DFT results

Task: estimate the r2SCAN result for Ti6Ga2As (P-62m).
Answer: phonon resistivity ρph perpendicular to c at T = 300 K 142.1 micro-ohm cm, c-axis resistivity due to electron-phonon scattering at 300 K 20.72 micro-ohm cm, electron-phonon interaction constant lambda 0.393 and mean free path of electrons at 300 K 3.494 nm

Task: estimate the r2SCAN result for NbRu5 (P-62m).
Answer: phonon resistivity ρph perpendicular to c at T = 300 K 33.59 micro-ohm cm, c-axis resistivity due to electron-phonon scattering at 300 K 22.58 micro-ohm cm, electron-phonon interaction constant lambda 0.697 and mean free path of electrons at 300 K 3.055 nm

Task: estimate the BEEF-vdW result for KRh2P2 (I4/mmm).
Answer: formation enthalpy -0.73 eV/atom

Task: estimate the HSE06 result for Mo3Rh2Co (P-6m2) (at 8 gigapascals) (remark: doubtful: the run may have ended in a false, metastable or unconverged electronic or spin state).
Answer: wavenumber of the lowest-lying optical phonon at the Brillouin zone centre (negative if imaginary) -453.1 cm-1

Task: estimate the RPA@r2SCAN result for ZnAl2GeN4 (I-42m).
Answer: formation enthalpy -0.96 eV/atom

Task: estimate the PBEsol result for Al5AsSb4 (R3m) (-0.8% biaxial strain in the (0001) plane) (remark: without LO-TO splitting).
Answer: top zone-centre optical mode 356 cm-1

Q: What does HSE06 give for InGa3P2Sb2 (C2)?
A: The average bond length from In to its 4 closest atoms is 2.669 Å and the average bond length from Ga to its 4 closest atoms is 2.523 Å.

Task: estimate the HSE06 result for Zr2TiMoN4 (I4/mmm) (remark: doubtful: it includes the strain energy of another functional's geometry).
Answer: formation enthalpy -1.35 eV/atom

Q: What does CHGNet 0.3.0 (machine-learned potential) give for FeCo2Sb (I4/mmm) (-1.5% biaxial strain in the (001) plane, other dimensions held)?
A: The strain-induced change in total energy is 3.848 meV per atom and the average in-plane stress (tensile positive) is -3.123 GPa.

Q: What does LDA give for PdNiTe4 (P2/m)?
A: The near-Fermi-level density of states (DOS, window half-width ≈ 0.4 eV) is 0.536 states/eV per atom.

Task: estimate the HSE06 result for CdIn2PbO6 (R3).
Answer: calculated minimum direct band gap 1.756 eV

Q: What does PBEsol give for K2Li2PbO4 (C2/m)?
A: The atomic volume is 13.4 Å^3/atom.